Within DFT-r2SCAN, KNa2NiO2 in P21/c is found to have a ∂Eg/∂p of -0.6 meV/GPa, a calculated bandgap volume deformation potential αV of 0.02 eV, a calculated volume deformation potential of the minimum direct band gap of 0.13 eV, a logarithmic volume derivative of the magnetic moment of 0.16 and a bulk modulus of 40.0 GPa.
PaYBa2O6 in C2/m, no. 12 was studied in DFT-r2SCAN, where its ∂Eg/∂p equals 10.6 meV/GPa, its calculated bandgap volume deformation potential αV equals -1.31 eV, its calculated volume deformation potential of the minimum direct band gap equals -1.38 eV and its bulk modulus equals 124 GPa.
MgCaS2 in Cmcm, no. 63 was studied in DFT-r2SCAN, where its ∂Eg/∂p equals -40.1 meV/GPa, its calculated bandgap volume deformation potential αV equals 2.33 eV, its calculated volume deformation potential of the minimum direct band gap equals 2.50 eV and its bulk modulus equals 58.0 GPa.
Within r2SCAN+rVV10, Sn2Te5 in C2/m, no. 12 is found to have a ∂Eg/∂p of -357 meV/GPa, a calculated bandgap volume deformation potential αV of 7.05 eV, a calculated volume deformation potential of the minimum direct band gap of 2.18 eV and a bulk modulus of 19.8 GPa.
Within r2SCAN+rVV10, C28H18N6O10Zn2 in P-1 is found to have a ∂Eg/∂p of -96.6 meV/GPa, a calculated bandgap volume deformation potential αV of 1.96 eV, a calculated volume deformation potential of the minimum direct band gap of 1.96 eV and a bulk modulus of 20.3 GPa.
Within DFT-r2SCAN, HfGa5Y3O14 in P321, no. 150 is found to have a ∂Eg/∂p of 33.6 meV/GPa, a calculated bandgap volume deformation potential αV of -4.89 eV, a calculated volume deformation potential of the minimum direct band gap of -4.92 eV and a bulk modulus of 145 GPa.
Within DFT-r2SCAN, FeAs4 in C2221, no. 20 is found to have a ∂Eg/∂p of 16.3 meV/GPa, a calculated bandgap volume deformation potential αV of -1.81 eV, a calculated volume deformation potential of the minimum direct band gap of -2.02 eV and a bulk modulus of 111 GPa.
Within DFT-r2SCAN, CsSiB3O7 in Pna21, no. 33 is found to have a ∂Eg/∂p of 227 meV/GPa, a calculated bandgap volume deformation potential αV of -5.72 eV, a calculated volume deformation potential of the minimum direct band gap of -5.72 eV and a bulk modulus of 25.2 GPa.
CaSr2P2 in Ibam, no. 72 was studied in r2SCAN+rVV10, where its ∂Eg/∂p equals -59.6 meV/GPa, its calculated bandgap volume deformation potential αV equals 2.44 eV, its calculated volume deformation potential of the minimum direct band gap equals 2.44 eV and its bulk modulus equals 40.9 GPa.
La2B8O15 in P2/c, no. 13 was studied in DFT-r2SCAN, where its ∂Eg/∂p equals 31.3 meV/GPa, its calculated bandgap volume deformation potential αV equals -5.92 eV, its calculated volume deformation potential of the minimum direct band gap equals -5.94 eV and its bulk modulus equals 189 GPa.
Within r2SCAN+rVV10, BiKP2S7 in P21/c, no. 14 is found to have a ∂Eg/∂p of 8.9 meV/GPa, a calculated bandgap volume deformation potential αV of -0.22 eV, a calculated volume deformation potential of the minimum direct band gap of 0.22 eV and a bulk modulus of 24.6 GPa.
AgSrSb in P63/mmc, no. 194 was studied in r2SCAN+rVV10, where its ∂Eg/∂p equals -34.9 meV/GPa, its calculated bandgap volume deformation potential αV equals 1.59 eV and its bulk modulus equals 45.4 GPa.
Within r2SCAN+rVV10, PaO2I in Cmcm, no. 63 is found to have a ∂Eg/∂p of 35.2 meV/GPa, a calculated bandgap volume deformation potential αV of -1.13 eV, a calculated volume deformation potential of the minimum direct band gap of -0.04 eV and a bulk modulus of 32.1 GPa.
Within r2SCAN+rVV10, C8H8O14P2Sn4 in P21/c, no. 14 is found to have a ∂Eg/∂p of -158 meV/GPa, a calculated bandgap volume deformation potential αV of 3.28 eV, a calculated volume deformation potential of the minimum direct band gap of 2.68 eV and a bulk modulus of 20.7 GPa.
Within DFT-r2SCAN, Li2ThAs2O8 in P21/c, no. 14 is found to have a ∂Eg/∂p of 32.7 meV/GPa, a calculated bandgap volume deformation potential αV of -2.13 eV, a calculated volume deformation potential of the minimum direct band gap of -2.13 eV and a bulk modulus of 65.2 GPa.
Within DFT-r2SCAN, La2AlN3 in C2/c is found to have a ∂Eg/∂p of -1.4 meV/GPa, a calculated bandgap volume deformation potential αV of 0.18 eV, a calculated volume deformation potential of the minimum direct band gap of 0.16 eV and a bulk modulus of 131 GPa.